Computed values

Calculations on the (100) facet of CrScF₆ (Fm3̄m) (outermost layer F, subsurface ScCrF₄) with r2SCAN+U yield a calculated electronic band gap of the surface of 2.87 eV. With r2SCAN+rVV10 with HSE06 band edges, we obtain for I_Te in BaTe₃ (P4̄2₁m) (site 4e at 0.2 0.7 0.5) (remark: further charges may be stable) a number of unpaired spins in charge state +1 of 0.00 and a number of unpaired spins in charge state 0 of 1.